r2SCAN+rVV10 predicts that a single Rh adatom at an A step (with a square microfacet) of Os(0001) has a distance to the nearest Os atom (at the step's foot) of 2.57 Å, a Bader charge (at the step's foot) of -0.13 e and a magnitude of its Hirshfeld spin moment (at the step's foot) of 0.00 μB.